Simulation summary

We ran PET-OMat-S (machine-learned potential) on A15 AuNb<sub>3</sub> and found that its minimum optical phonon frequency ω<sub>min</sub> at the Γ point (imaginary modes negative) is 65.62 1/cm.
We ran MACE-MPA-0 (machine-learned potential) on NbTa<sub>2</sub>N<sub>3</sub> (P-6m2) and found that its minimum optical phonon frequency ω<sub>min</sub> at the Γ point (imaginary modes negative) is 104.1 1/cm.
When HgZnTe2 (P-4m2) (-4.5% uniaxial strain along [001]) is calculated with DFT-PBEsol, the minimum optical phonon frequency ω<sub>min</sub> at the Γ point (imaginary modes negative) is 28.01 1/cm.
When cubic LAO is calculated with PET-MAD-S 1.6 (machine-learned potential), the minimum optical phonon frequency ω<sub>min</sub> at the Γ point (imaginary modes negative) is 154.1 1/cm.
We ran MACE-MPA-0 (machine-learned potential) on a 2D slab of AsSbSeTe<sub>2</sub> and found that its minimum optical phonon frequency ω<sub>min</sub> at the Γ point (imaginary modes negative) is 38.27 1/cm.
When hexagonal-diamond germanium (P6<sub>3</sub>/mmc) is calculated with LAK, the minimum optical phonon frequency ω<sub>min</sub> at the Γ point (imaginary modes negative) is 64.49 1/cm.
We ran DFT-PBEsol on ZnLiNaS<sub>2</sub> (I-4m2) and found that its minimum optical phonon frequency ω<sub>min</sub> at the Γ point (imaginary modes negative) is 44.53 1/cm, its mean electronic dielectric constant ε<sub>∞</sub> is 4.868, its polarization-averaged long-wavelength refractive index is 2.206 and its refractive index difference n<sub>e</sub> − n<sub>o</sub> is -0.117.
When CuAu-ordered InAlAs<sub>2</sub> (P-4m2) (ε_[110] = +0.8%, uniaxial) is calculated with PET-OMAD-S (machine-learned potential), the minimum optical phonon frequency ω<sub>min</sub> at the Γ point (imaginary modes negative) is 61.55 1/cm.